Computed values

Formula; Space group; Theory; Formation energy [eV per atom]
RbNaIn2Si2; P4mm; PET-MAD-S 1.6 (machine-learned potential); -0.01